Crystal, System, Functional, Remark, Distance from the attacked Zr to the leaving O [Å], Distance from the attacked Zr to the molecule's Br [Å], Distance from the molecule's Br to the transferred H [Å], Distance from the leaving O to the transferred H [Å]
amorphous Zr2Al2O7, "reaction Zr-O + HBr → Zr-Br + H-O of one molecule with one Zr-O bond, at one 2.17 Å bond picked as typical, with the attacked Zr bonded to 8 O, and the leaving O to 1 Al and 2 Zr at angles of 97° and 112° to the bond, in the product", r2SCAN+rVV10, a learned potential made the glass; other bonds change too; the molecule splits at another bond first; the attacked bond doesn't fully break, 2.34, 2.93, 2.57, 1.04